HSE06 run on β-YPS finished: computed direct band gap = 6.59 eV
HSE06 run on Cu2CoTeO6 (space group I212121) finished: computed direct band gap = 2.81 eV, theoretical density = 6.20 g/cm3
HSE06+D3 run on AgCuZnSnTe4 (space group I-4) finished: computed direct band gap = 0.60 eV, computed band gap with SOC = 0.36 eV, theoretical density = 6.21 g/cm3, decomposition energy (negative if stable) = 38 meV atom⁻¹
HSE06 run on Ca2Ru3O8 (space group C2/m) finished: computed direct band gap = 1.85 eV
r²SCAN run on CdGaSbS (space group R3m) finished: computed direct band gap = 0.53 eV
HSEsol run on K2HgSnSe4 (space group I-42m) finished: computed direct band gap = 2.46 eV, computed band gap with SOC = 2.32 eV, theoretical density = 5.30 g/cm3, decomposition energy (negative if stable) = -15 meV atom⁻¹ [measured: K2HgSnSe4 (tetragonal): band gap 2.01 eV, density 5.237 g/cm³ (calculated from X-ray cell)]
r²SCANh run on CuGePS (space group Pca21) finished: computed direct band gap = 1.52 eV, computed band gap with SOC = 1.23 eV, theoretical density = 4.42 g/cm3, decomposition energy (negative if stable) = 6 meV atom⁻¹
HSE06 run on BiRhTe (space group Pca2_1) finished: computed direct band gap = 0.37 eV